DFT results

HfZrSe4 [I-4m2]; PBE (remark: without LO-TO splitting); highest phonon wavenumber at q = 0 (without LO–TO splitting): 199 cm^-1
MgCd2S2Se [P3m1]; PBEsol; volume: 25.2 A^3/atom